With PBE0-D4//rev-vdW-DF2, we obtain for the sublimation Ga2(tBu)4(C2H6NO)2(s) → Ga2(tBu)4(C2H6NO)2(g) (C2H6NO has SMILES CN(C)[O-]) (P-1 molecular crystal with 2 formula units in the primitive unit cell) (remark: the same calculation in rev-vdW-DF2 missed its lab check on differences between like compounds) an energy of sublimation in the static-lattice approximation of 122.4 kJ/mol, a ΔH_sub(298 K) estimated as ΔE_static − 2RT of 117.4 kJ/mol and a DFT-D4 dispersion term in the electronic sublimation energy of 136.4 kJ/mol. With rev-vdW-DF2, we obtain for solid Ru(C11H18)(cod) (C11H18 has SMILES C=C(CC(C)=C([CH2-])C)[C-](C)C) (P21/c molecular crystal with 4 formula units in the primitive unit cell) (remark: this method missed its lab check on differences between like compounds; this functional's sublimation energies depend on the pseudopotentials) an energy of sublimation in the static-lattice approximation of 125.9 kJ/mol, a ΔH_sub(298 K) estimated as ΔE_static − 2RT of 120.9 kJ/mol, an energy cost of breaking up the lattice into free molecules without geometry relaxation of 126.9 kJ/mol and a negative of the monomer deformation energy in the crystal (−E_def) of -1.1 kJ/mol. Calculations on solid Al(NMe3)H3 (molecular crystal, R3m, Z = 1 per primitive cell, hypothetical packing taken from the Ga analogue) with PBE0-D4//rev-vdW-DF2 (remark: the same calculation in rev-vdW-DF2 missed its lab check on differences between like compounds; the crystal has an imaginary mode) yield an energy of sublimation in the static-lattice approximation of 65.3 kJ/mol, a ΔH_sub(298 K) of 61.4 kJ/mol and a DFT-D4 dispersion term in the electronic sublimation energy of 43.4 kJ/mol. Calculations on solid Co(C7H10N2)2(C8H5F3NO)2 (C7H10N2 has SMILES CN(C)c1ccncc1, C8H5F3NO has SMILES [O-]C(=Cc1ccccn1)C(F)(F)F) (molecular solid crystallizing in P-1, primitive cell containing 1 formula unit) with rev-vdW-DF2 (remark: this method missed its lab check on differences between like compounds; a free molecule has an imaginary mode; this functional's sublimation energies depend on the pseudopotentials) yield an energy of sublimation in the static-lattice approximation of 229.2 kJ/mol, a ΔH_sub(298 K) of 224.2 kJ/mol, an energy cost of breaking up the lattice into free molecules without geometry relaxation of 236.0 kJ/mol and a negative of the monomer deformation energy in the crystal (−E_def) of -6.9 kJ/mol. Calculations on solid Gd(C12H22NO2)3 (C12H22NO2 has SMILES CCC(C=C([O-])C(C)(C)C)=NCCOC) (molecular solid, space group: P-1, formula units per primitive cell: 2, packing: hypothetical, from the Nd analog) with r2SCAN+rVV10//rev-vdW-DF2 (remark: the same calculation in rev-vdW-DF2 missed its lab check on differences between like compounds) yield an energy of sublimation in the static-lattice approximation of 192.4 kJ/mol and a ΔH_sub(298 K) estimated as ΔE_static − 2RT of 187.4 kJ/mol. Calculations on solid Co(nbd)(C5H5) (molecular crystal, SG C2/c, 8 f.u./primitive cell, disordered structure treated as ordered) with r2SCAN+rVV10//rev-vdW-DF2 (remark: the same calculation in rev-vdW-DF2 missed its lab check on differences between like compounds) yield an energy of sublimation in the static-lattice approximation of 92.6 kJ/mol and a ΔH_sub(298 K) estimated as ΔE_static − 2RT of 87.7 kJ/mol. Calculations on solid In(C17H32N3)(Me)2 (C17H32N3 has SMILES CCN(CC)C(=NC1CCCCC1)[N-]C1CCCCC1) (molecular crystal, space group C2/c, 2 formula units per primitive cell, hypothetical packing copied from the Al analogue) with rev-vdW-DF2 (remark: this method missed its lab check on differences between like compounds; the real compound may be bridged, and far less volatile; this functional's sublimation energies depend on the pseudopotentials) yield an energy of sublimation in the static-lattice approximation of 132.2 kJ/mol, a ΔH_sub(298 K) estimated as ΔE_static − 2RT of 127.2 kJ/mol, an energy cost of breaking up the lattice into free molecules without geometry relaxation of 137.1 kJ/mol and a negative of the monomer deformation energy in the crystal (−E_def) of -4.9 kJ/mol. With r2SCAN+rVV10//rev-vdW-DF2, we obtain for solid Sn(Me)Cl3 (molecular crystal, space group Pna21) (remark: the same calculation in rev-vdW-DF2 missed its lab check on differences between like compounds) an energy of sublimation in the static-lattice approximation of 76.1 kJ/mol and a ΔH_sub(298 K) of 70.6 kJ/mol. With PBE0-D4//rev-vdW-DF2, we obtain for the sublimation Ti2(C6H18N4Si)2(NMe2)4(s) → Ti2(C6H18N4Si)2(NMe2)4(g) (C6H18N4Si has SMILES CN(C)[Si]([N-2])(N(C)C)N(C)C) (molecular crystal, space group P-1, 1 formula unit per primitive cell) (remark: the same calculation in rev-vdW-DF2 missed its lab check on differences between like compounds) an energy of sublimation in the static-lattice approximation of 127.5 kJ/mol, a ΔH_sub(298 K) of 124.7 kJ/mol and a DFT-D4 dispersion term in the electronic sublimation energy of 171.7 kJ/mol. Calculations on the sublimation 1/2 Al2(NHtBu)2Cl4(s) → AlC4Cl2H10N(g) (molecular solid, space group: P21/c, formula units per primitive cell: 2, packing: hypothetical, from the Ga analog) with rev-vdW-DF2 (remark: this method missed its lab check on differences between like compounds; this functional's sublimation energies depend on the pseudopotentials) yield an energy of sublimation in the static-lattice approximation of 198.8 kJ/mol and a ΔH_sub(298 K) of 192.7 kJ/mol. With r2SCAN-D4//rev-vdW-DF2, we obtain for solid W(iPr-amd)(C5Me5)(NtBu) (Pnma molecular crystal, 4 f.u. per primitive cell) (remark: the same calculation in rev-vdW-DF2 missed its lab check on differences between like compounds) an energy of sublimation in the static-lattice approximation of 113.7 kJ/mol, a ΔH_sub(298 K) estimated as ΔE_static − 2RT of 108.7 kJ/mol and a DFT-D4 dispersion term in the electronic sublimation energy of 82.1 kJ/mol. With r2SCAN+rVV10//rev-vdW-DF2, we obtain for solid Rh(C15H21Si) (C15H21Si has SMILES CC1=C(C)C(C[Si](C)(C)c2ccc[cH-]2)=C1C) (molecular solid, space group: P-1, formula units per primitive cell: 4, packing: hypothetical, from the Co analog) (remark: the same calculation in rev-vdW-DF2 missed its lab check on differences between like compounds) an energy of sublimation in the static-lattice approximation of 110.3 kJ/mol and a ΔH_sub(298 K) estimated as ΔE_static − 2RT of 105.4 kJ/mol. Calculations on solid Rh(C15H23Si2)(cod) (C15H23Si2 has SMILES C[Si](C)(C)c1cc([Si](C)(C)C)[c-]2ccccc12) (molecular solid, space group: P21/c, formula units per primitive cell: 4, packing: hypothetical, from the Co analog) with r2SCAN-D4//rev-vdW-DF2 (remark: the same calculation in rev-vdW-DF2 missed its lab check on differences between like compounds) yield an energy of sublimation in the static-lattice approximation of 112.9 kJ/mol, a ΔH_sub(298 K) estimated as ΔE_static − 2RT of 107.9 kJ/mol and a DFT-D4 dispersion term in the electronic sublimation energy of 95.3 kJ/mol.